Computed values

Crystal & System & Method & out-of-plane kinetic energy of the titanium atom at 8.67 fs [eV] & out-of-plane kinetic energy of the titanium atom at 18.09 fs [eV] & out-of-plane kinetic energy of the titanium atom at 26.35 fs [eV] & out-of-plane kinetic energy of the titanium atom at 37.24 fs [eV] & out-of-plane kinetic energy of the titanium atom at 50.48 fs [eV] & out-of-plane kinetic energy of the titanium atom at 64.02 fs [eV] \\
\hline
initially bare TiN(100), with N replaced by 3 Cl at 2.8 per nm² & recoil ejection of Ti from the surface, Ti kicked along the outward surface normal with 9.7 eV, bonded by 1 Ti-N and 4 Ti-Cl bonds, 0.48 Å beneath the topmost atom, 0.71 nm² supercell, T = 0 K, single trajectory & r2SCAN molecular dynamics & 8.60 & 7.66 & 6.83 & 5.02 & 3.12 & 2.07 \\